DFT results

r²SCAN gives the (11-20) surface plane of ScGaO3 (P63cm) (remark: on (11−20), O next to Ga, H to O) a barrier to splitting adsorbed H2O in r2SCAN of 0.41 eV and a transition-state energy for splitting H2O in r2SCAN of -0.61 eV.
r²SCAN predicts that the (1 1 0) surface plane of CsCl-type RhIn (remark: on (110), nearest to Rh) has a barrier to splitting adsorbed H2O in r2SCAN of 0.97 eV, a barrier to splitting gaseous H2O in r2SCAN of 0.68 eV, an energy of H2O's fragments side by side in r2SCAN of -0.31 eV and a transition-state energy for splitting H2O in r2SCAN of 0.681 eV.
r²SCAN gives the (1 1 1) surface plane of Zr4Rh2N (Fd-3m) (remark: on the Zr3N side of (111), O nearest to Zr, H to N) a barrier to splitting adsorbed H2O in r2SCAN of 0.03 eV and a transition-state energy for splitting H2O in r2SCAN of -0.926 eV.
r²SCAN predicts that the (11-23) surface of LaMg3Sb3 (R-3) (remark: on (11−23), O next to Mg, H to Sb) has a barrier to splitting adsorbed H2O in r2SCAN of 0.77 eV, an energy of H2O's fragments side by side in r2SCAN of -0.16 eV and a transition-state energy for splitting H2O in r2SCAN of -0.095 eV.
r²SCAN gives the (1 1 1) surface plane of Cu3AsS4 (P-43m) (remark: on the Cu3As side of (111), O next to As, H to S) a barrier to splitting adsorbed H2O in r2SCAN of 1.15 eV, a barrier to splitting gaseous H2O in r2SCAN of 0.88 eV, an energy of H2O's fragments side by side in r2SCAN of 0.59 eV and a transition-state energy for splitting H2O in r2SCAN of 0.885 eV.
r²SCAN predicts that the (100) surface of Nb6OsAl (Pm-3) (remark: on the Nb2Al side of (100), next to Nb) has a barrier to splitting adsorbed H2O in r2SCAN of 0.30 eV, an energy of H2O's fragments side by side in r2SCAN of -2.38 eV and a transition-state energy for splitting H2O in r2SCAN of -0.695 eV.
r²SCAN gives the (2 1 0) surface plane of WFeB (Pnma) (remark: on (210), O next to W, H to B and W) a barrier to splitting adsorbed H2O in r2SCAN of 0.77 eV and a transition-state energy for splitting H2O in r2SCAN of -0.2 eV.
r²SCAN gives the (0 1 0) surface plane of Ni2PtB (Pnma) (remark: on (010), O next to Ni, H to Ni and Pt) a barrier to splitting adsorbed H2O in r2SCAN of 0.74 eV and a transition-state energy for splitting H2O in r2SCAN of -0.07 eV.
r²SCAN gives the (111) surface of FeIr3 (Pm-3m) (remark: on (111), O next to Fe, H to Ir) a barrier to splitting adsorbed H2O in r2SCAN of 0.87 eV, a barrier to splitting gaseous H2O in r2SCAN of 0.40 eV, an energy of H2O's fragments side by side in r2SCAN of -0.25 eV and a transition-state energy for splitting H2O in r2SCAN of 0.397 eV.
r²SCAN gives the (0001) surface plane of Hf6FePb2 (P-62m) (remark: on (0001), O next to Hf, H to Fe and Hf) a barrier to splitting adsorbed H2O in r2SCAN of 0.08 eV, a transition-state energy for splitting H2O in r2SCAN of -1.044 eV and an energy of H2O's fragments side by side in r2SCAN of -3.04 eV.
r²SCAN predicts that the (112) surface of Pt6AlSn (P4/mmm) (remark: on (112), nearest to Al and Pt) has a barrier to splitting adsorbed H2O in r2SCAN of 0.50 eV, an energy of H2O's fragments side by side in r2SCAN of -0.60 eV and a transition-state energy for splitting H2O in r2SCAN of -0.131 eV.
r²SCAN gives the (0 0 1) surface plane of Hf2CoIn (C2/m) (remark: on the Hf side of (001), O nearest to Hf, H to Co) a barrier to splitting adsorbed H2O in r2SCAN of 0.17 eV.
r²SCAN predicts that the (111) surface of fcc Ir (Fm-3m) (remark: on (111)) has a barrier to splitting adsorbed H2O in r2SCAN of 0.86 eV, a barrier to splitting gaseous H2O in r2SCAN of 0.45 eV, an energy of H2O's fragments side by side in r2SCAN of -0.04 eV and a transition-state energy for splitting H2O in r2SCAN of 0.453 eV.
r²SCAN gives the (10-14) surface plane of TiNbC2 (R-3m) (remark: on (10−14), O next to Nb, H to C and Nb) a barrier to splitting adsorbed H2O in r2SCAN of 0.61 eV, a barrier to splitting gaseous H2O in r2SCAN of 0.01 eV and a transition-state energy for splitting H2O in r2SCAN of 0.015 eV.
r²SCAN gives the (2 1 0) surface plane of WCoB (Pnma) (remark: on (210), O next to W, H to B, Co and W) a barrier to splitting adsorbed H2O in r2SCAN of 0.69 eV and a transition-state energy for splitting H2O in r2SCAN of -0.369 eV.
r²SCAN gives the (11-21) surface plane of niobium digermanide (P6222) (remark: on (11−21), O next to Nb, H to Ge and Nb) a barrier to splitting adsorbed H2O in r2SCAN of 0.84 eV, an energy of H2O's fragments side by side in r2SCAN of -0.97 eV and a transition-state energy for splitting H2O in r2SCAN of -0.103 eV.
r²SCAN gives the (001) surface of ZrMnIr (Imma) (remark: on the Zr side of (001), O next to Zr, H to Ir and Zr) a barrier to splitting adsorbed H2O in r2SCAN of 0.20 eV, a transition-state energy for splitting H2O in r2SCAN of -0.94 eV and an energy of H2O's fragments side by side in r2SCAN of -2.32 eV.
r²SCAN gives the (0 0 1) surface plane of Ti2NbTl (Cmcm) (remark: on (001), next to Nb and Ti) a barrier to splitting adsorbed H2O in r2SCAN of 0.25 eV, a transition-state energy for splitting H2O in r2SCAN of -0.649 eV and an energy of H2O's fragments side by side in r2SCAN of -3.87 eV.
r²SCAN gives the (10-10) surface plane of YZr5 (P-62m) (remark: on the Zr side of (10−10), next to Zr) a barrier to splitting adsorbed H2O in r2SCAN of 0.32 eV, an energy of H2O's fragments side by side in r2SCAN of -2.79 eV and a transition-state energy for splitting H2O in r2SCAN of -0.729 eV.
r²SCAN predicts that the (11-22) surface plane of Hf5Si3N (P63/mcm) (remark: on (11−22), O next to Hf, H to Hf and N) has a barrier to splitting adsorbed H2O in r2SCAN of 0.18 eV and a transition-state energy for splitting H2O in r2SCAN of -0.873 eV.
r²SCAN gives the (1 0 0) surface plane of cobalt triantimonide skutterudite (remark: on (100), O next to Sb, H to Co) a barrier to splitting adsorbed H2O in r2SCAN of 0.79 eV, a barrier to splitting gaseous H2O in r2SCAN of 0.24 eV, an energy of H2O's fragments side by side in r2SCAN of -0.02 eV and a transition-state energy for splitting H2O in r2SCAN of 0.243 eV.
r²SCAN gives the (1 0 0) surface plane of HfNi3Si2 (C2/m) (remark: on the second side of (100), nearest to Hf and Ni) a barrier to splitting adsorbed H2O in r2SCAN of 0.33 eV and a transition-state energy for splitting H2O in r2SCAN of -0.9 eV.
r²SCAN predicts that the (130) surface of V4GaC2 (Cmcm) (remark: on (130), O next to V, H to Ga and V) has a barrier to splitting adsorbed H2O in r2SCAN of 0.43 eV, an energy of H2O's fragments side by side in r2SCAN of -2.18 eV and a transition-state energy for splitting H2O in r2SCAN of -0.418 eV.
r²SCAN gives the (1 1 1) surface plane of Zr4Ni2N (Fd-3m) (remark: on the ZrNi side of (111), O next to Zr, H to Ni and Zr) a barrier to splitting adsorbed H2O in r2SCAN of 0.22 eV, an energy of H2O's fragments side by side in r2SCAN of -2.35 eV and a transition-state energy for splitting H2O in r2SCAN of -0.976 eV.
r²SCAN predicts that the (11-20) surface plane of V2Mn3Ga (P-3m1) (remark: on (11−20), O next to V, H to Mn and V) has a barrier to splitting adsorbed H2O in r2SCAN of 0.45 eV and a transition-state energy for splitting H2O in r2SCAN of -0.324 eV.
r²SCAN gives the (201) surface of NbRuB (Pmma) (remark: on (201), O nearest to Nb, H to B) a barrier to splitting adsorbed H2O in r2SCAN of 0.08 eV.
r²SCAN gives the (0001) surface of Hf3Ti7Ga3Sb3 (P-62m) (remark: on the Ti side of (0001), next to Ti) a barrier to splitting adsorbed H2O in r2SCAN of 0.21 eV, an energy of H2O's fragments side by side in r2SCAN of -2.75 eV and a transition-state energy for splitting H2O in r2SCAN of -0.774 eV.
r²SCAN predicts that the (1 1 0) surface plane of Sc2CoIn (P4/mmm) (remark: on (110), O next to Sc, H to Co) has a barrier to splitting adsorbed H2O in r2SCAN of 0.20 eV and a transition-state energy for splitting H2O in r2SCAN of -0.664 eV.
r²SCAN gives the (0 1 0) surface plane of MnRu6Al5 (Cmmm) (remark: on (010), O next to Al, H to Ru) a barrier to splitting adsorbed H2O in r2SCAN of 0.66 eV, a barrier to splitting gaseous H2O in r2SCAN of 0.15 eV and a transition-state energy for splitting H2O in r2SCAN of 0.155 eV.
r²SCAN predicts that the (0001) surface plane of hafnium tin carbide MAX phase (P63/mmc) (remark: on the Hf side of (0001), next to Hf) has a barrier to splitting adsorbed H2O in r2SCAN of 0.20 eV, an energy of H2O's fragments side by side in r2SCAN of -4.56 eV and a transition-state energy for splitting H2O in r2SCAN of -0.649 eV.
r²SCAN gives the (0 0 1) surface plane of Co13Ni2 (P-1) (remark: on (001), O next to Co, H to Co and Ni) a barrier to splitting adsorbed H2O in r2SCAN of 0.78 eV, a barrier to splitting gaseous H2O in r2SCAN of 0.28 eV, an energy of H2O's fragments side by side in r2SCAN of -0.97 eV and a transition-state energy for splitting H2O in r2SCAN of 0.283 eV.
r²SCAN predicts that the (100) surface of MgZr3N (Pm-3m) (remark: on the Zr2N side of (100), nearest to Zr) has a barrier to splitting adsorbed H2O in r2SCAN of 0.32 eV and a transition-state energy for splitting H2O in r2SCAN of -0.405 eV.